Simulation summary

1. trigonal LuInW$_{2}$O$_{8}$ (P$\bar{3}$m1): HSE06 calculated VBM–CBM gap 5.4 eV